First-principles data

AlGaNb2O8 [Cm], +1% uniaxial strain along [001], other dimensions held; DFT-PBEsol (remark: doubtful); m_h* (harmonic average over directions): 2.667 m0